First-principles data

We ran transition-state theory on optB88-vdW//r²SCAN+rVV10 on the reaction [CH3O3S]* + HfCl4 → Cl* + [CH3O3S]HfCl3* at a full inhibitor layer of methanesulfonic acid (bound by MeSO3H + OH* → CH3SO3* + H2O; 4.2 per nm²), less one molecule per cell, on OH-terminated amorphous HfO2 (6.7 OH nm⁻²) (surface cell area 1.19 nm², p = 10 Pa) (remark: not checked against measurements; one patch of a glass that a learned potential made; other bonds change too; the product can fall back, so it assumes a further step that takes 1 s; the reference layer relaxed to a lower form; with estimated vibrations) and found that its log10 of net reaction events per site per second at 150 °C, disregarding competing reactions is -5.6, its log10 of net reaction events per site per second at 250 °C, disregarding competing reactions is -6.5 and its log10 of net reaction events per site per second at 350 °C, disregarding competing reactions is -7.6.
We ran transition-state theory on HSE06-D3(BJ)//r²SCAN+rVV10 on the reaction HfCp2Cl2 → Hf(C5H5)2Cl* + Cl* (HfCp2Cl2 = dichlorobis(cyclopentadienyl)hafnium) on OH-terminated amorphous TiO2 (4.1 OH nm⁻²) (surface cell area 1.46 nm², p = 10 Pa) (remark: r2SCAN+rVV10 missed its lab check on sticking probabilities; one patch of a glass that a learned potential made; the product can fall back, so it assumes a further step that takes 1 s) and found that its log10 of net reaction events per site per second at 150 °C, disregarding competing reactions is 1.3, its log10 of net reaction events per site per second at 250 °C, disregarding competing reactions is 0.7, its log10 of net reaction events per site per second at 350 °C, disregarding competing reactions is -1.6 and its log10 of net reaction events per site per second at 450 °C, disregarding competing reactions is -3.4.
We ran transition-state theory on r²SCAN+rVV10 on the reaction O-H* + Hf(MeCp)2Me(OMe) → O-Hf(MeCp)2Me* + MeOH (Hf(MeCp)2Me(OMe) = methoxo(methyl)bis(methylcyclopentadienyl)hafnium) at a full inhibitor layer of trimethoxy(propyl)silane (bound by Si(nPr)(OMe)3 + H* → SiC5H13O2* + CH4O; 2.8 per nm²) on amorphous SiO2 with 4.1 OH per nm² (1.45 nm² cell, gas at 10 Pa) (remark: not checked against measurements; from a constrained structure, not a true saddle; one patch of a glass that a learned potential made; the final products' energy is unknown; the slab has a lower form; with estimated vibrations) and found that its log10 of net reaction events per site per second at 150 °C, disregarding competing reactions is -47.2, its log10 of net reaction events per site per second at 250 °C, disregarding competing reactions is -39.1 and its log10 of net reaction events per site per second at 350 °C, disregarding competing reactions is -33.6.
We ran transition-state theory on r²SCAN+rVV10 on the reaction iPrOH → C3H7O* + H* (by C-H scission, on the surface's metal atoms; iPrOH = isopropanol) on bare TiN(100) (1.16 nm² cell, gas at 10 Pa) (remark: this method missed its lab check on sticking probabilities; assumes that the H is carried off; its electronic state is in doubt; with estimated vibrations) and found that its log10 of net reaction events per site per second at 150 °C, disregarding competing reactions is -9.1, its log10 of net reaction events per site per second at 250 °C, disregarding competing reactions is -7.3, its log10 of net reaction events per site per second at 350 °C, disregarding competing reactions is -6.1 and its log10 of net reaction events per site per second at 450 °C, disregarding competing reactions is -5.2.
When the reaction HfCl4 → HfCl3* + Cl* at a full inhibitor layer of bis(dimethylamino)dimethylsilane (bound by SiMe2(NMe2)2 + H* → SiC4H12N* + C2H7N; 1.9 per nm²), less one molecule per cell, on disordered RuO2 layer on Ru(0001), with 3.8 OH per nm² (a model of ruthenium's native oxide) (surface cell area 1.57 nm², p = 10 Pa) is calculated with transition-state theory on r²SCAN+rVV10 (remark: not checked against measurements; one patch of a glass that a learned potential made; with estimated vibrations), the log10 of net reaction events per site per second at 150 °C, disregarding competing reactions is 4.2, the log10 of net reaction events per site per second at 250 °C, disregarding competing reactions is 4.1 and the log10 of net reaction events per site per second at 350 °C, disregarding competing reactions is 4.1.
We ran transition-state theory on r²SCAN+rVV10 on the reaction MoO2Cl2 → MoO2Cl* + Cl* at a full inhibitor layer of dichlorodimethylsilane (bound by SiMe2Cl2 → SiC2H6* + 2 Cl*; 2.0 per nm²) on bare W(110) slab (surface cell area 1.48 nm², p = 10 Pa) (remark: not checked against measurements; the inhibitors move aside, over an unknown barrier; with estimated vibrations) and found that its log10 of net reaction events per site per second at 250 °C, disregarding competing reactions is 4.2, its log10 of net reaction events per site per second at 400 °C, disregarding competing reactions is 4.1 and its log10 of net reaction events per site per second at 550 °C, disregarding competing reactions is 3.9.
We ran transition-state theory on optB88-vdW//r²SCAN+rVV10 on the reaction N-H* + Ru(tmm)(CO)3 → N-Ru(CO)3(tmm·H)* (Ru(tmm)(CO)3 = tricarbonyl(trimethylenemethane)ruthenium) at a full inhibitor layer of pivalic acid (bound by tBuCOOH + NH2* → C5H9O2* + NH3; 3.4 per nm²), less one molecule per cell, on amorphous Si3N4 surface with 4.3 NH2 nm⁻² and 4.3 NH nm⁻² (surface cell area 1.16 nm², p = 10 Pa) (remark: not checked against measurements; from a constrained structure, not a true saddle; its edge-sharing tetrahedra may be unusually reactive; one patch of a glass that a learned potential made; the product can fall back, so it assumes a further step that takes 1 s; the slab has a lower form; with estimated vibrations) and found that its log10 of net reaction events per site per second at 150 °C, disregarding competing reactions is -25.3, its log10 of net reaction events per site per second at 250 °C, disregarding competing reactions is -23.1 and its log10 of net reaction events per site per second at 350 °C, disregarding competing reactions is -21.5.
When the reaction imidazole → C3H3N2* + H* (by C-H scission) on bare Mo(110) slab (surface cell area 1.12 nm², p = 10 Pa) is calculated with transition-state theory on r²SCAN+rVV10 (remark: this method missed its lab check on sticking probabilities; an upper limit; no saddle was found), the log10 of net reaction events per site per second at 150 °C, disregarding competing reactions is 4.5, the log10 of net reaction events per site per second at 250 °C, disregarding competing reactions is 4.4, the log10 of net reaction events per site per second at 350 °C, disregarding competing reactions is 4.4 and the log10 of net reaction events per site per second at 450 °C, disregarding competing reactions is 4.4.
When the reaction Ru(tmm)(CO)3 → C7H5O3Ru* + H* (by C-H scission; Ru(tmm)(CO)3 = tricarbonyl(trimethylenemethane)ruthenium) at a full inhibitor layer of 1,2,4-triazole (bound by triazole → C2H3N3*; 3.8 per nm²), less one molecule per cell, on bare Ru(0001) (1.57 nm² cell, gas at 10 Pa) is calculated with transition-state theory on rev-vdW-DF2//r²SCAN+rVV10 (remark: not checked against measurements; assumes that the H is carried off; from a constrained structure, not a true saddle; the inhibitors move aside, over an unknown barrier; the top may be a constrained point on the way into the layer; with estimated vibrations), the log10 of net reaction events per site per second at 150 °C, disregarding competing reactions is 4.2, the log10 of net reaction events per site per second at 250 °C, disregarding competing reactions is 4.1 and the log10 of net reaction events per site per second at 350 °C, disregarding competing reactions is 3.7.
When the reaction Ru(tmm)(CO)3 → Ru(tmm)(CO)2* + CO (Ru(tmm)(CO)3 = tricarbonyl(trimethylenemethane)ruthenium) at a full inhibitor layer of acetic acid (bound by AcOH + OH* → C2H3O2* + H2O; 3.9 per nm²) on OH-terminated amorphous Ta2O5 (4.7 OH nm⁻²) (surface cell area 1.27 nm², p = 10 Pa) is calculated with transition-state theory on r²SCAN+rVV10 (remark: not checked against measurements; an unconfirmed saddle; one patch of a glass that a learned potential made; the reference layer relaxed to a lower form; the separated products may be too high; the slab has a lower form; with estimated vibrations), the log10 of net reaction events per site per second at 150 °C, disregarding competing reactions is -12.2, the log10 of net reaction events per site per second at 250 °C, disregarding competing reactions is -9.9 and the log10 of net reaction events per site per second at 350 °C, disregarding competing reactions is -8.4.
When the reaction RuO4 → RuO3* + O* at a full inhibitor layer of butylphosphonic acid (bound by BuPO3H2 → PC4H10O3* + ½ H2; 5.4 per nm²) on bare Cu(111) slab (surface cell area 1.48 nm², p = 10 Pa) is calculated with transition-state theory on r²SCAN+rVV10 (remark: not checked against measurements; a higher saddle may lie on the way; from a constrained structure, not a true saddle; the adsorbed precursor is ionized, so this holds only at about one per cell; the inhibitors move aside, over an unknown barrier; the product can fall back, so it assumes a further step that takes 1 s; with estimated vibrations), the log10 of net reaction events per site per second at 150 °C, disregarding competing reactions is -18.5, the log10 of net reaction events per site per second at 250 °C, disregarding competing reactions is -17.3 and the log10 of net reaction events per site per second at 350 °C, disregarding competing reactions is -16.5.
When the reaction [C4H10O3P]* + Mo(PhEt)2 → [C4H10O3P]Mo(PhEt)* + PhEt (Mo(PhEt)2 = bis(ethylbenzene)molybdenum) at a full inhibitor layer of butylphosphonic acid (bound by BuPO3H2 + OH* → PC4H10O3* + H2O; 5.4 per nm²), less one molecule per cell, on OH-terminated amorphous Al2O3 (7.2 OH nm⁻²) (surface cell area 1.11 nm², p = 10 Pa) is calculated with transition-state theory on rev-vdW-DF2//r²SCAN+rVV10 (remark: not checked against measurements; crowded by its periodic images; from a constrained structure, not a true saddle; one patch of a glass that a learned potential made; the products lie above the transition state; the reference layer relaxed to a lower form; the separated products may be too high; the slab has a lower form; with estimated vibrations), the log10 of net reaction events per site per second at 150 °C, disregarding competing reactions is -25.4, the log10 of net reaction events per site per second at 250 °C, disregarding competing reactions is -20.7 and the log10 of net reaction events per site per second at 350 °C, disregarding competing reactions is -17.6.
We ran transition-state theory on rev-vdW-DF2//r²SCAN+rVV10 on the reaction O-H* + Si(nPr)(OMe)3 → O-Si(nPr)(OMe)2* + MeOH (Si(nPr)(OMe)3 = trimethoxy(propyl)silane) on hydroxylated monoclinic ZrO2(-111), with 4.5 bridging OH per nm² (1.33 nm² cell, gas at 10 Pa) (remark: this method missed its lab check on sticking probabilities; includes a rearrangement of the surface) and found that its log10 of net reaction events per site per second at 150 °C, disregarding competing reactions is 4.3, its log10 of net reaction events per site per second at 250 °C, disregarding competing reactions is 4.3, its log10 of net reaction events per site per second at 350 °C, disregarding competing reactions is 4.0 and its log10 of net reaction events per site per second at 450 °C, disregarding competing reactions is 2.9.
When the reaction B2H6 → B2H5* + H* on (2×1)-reconstructed Si0.5Ge0.5(100) with each dimer atom capped by one Cl (surface cell area 1.22 nm², p = 10 Pa) is calculated with transition-state theory on r²SCAN+rVV10 (remark: this method missed its lab check on sticking probabilities; a lower path may exist; one random arrangement of the alloy; the product can fall back, so it assumes a further step that takes 1 s; with estimated vibrations), the log10 of net reaction events per site per second at 150 °C, disregarding competing reactions is -20.1, the log10 of net reaction events per site per second at 250 °C, disregarding competing reactions is -18.1, the log10 of net reaction events per site per second at 350 °C, disregarding competing reactions is -17.1 and the log10 of net reaction events per site per second at 450 °C, disregarding competing reactions is -16.4.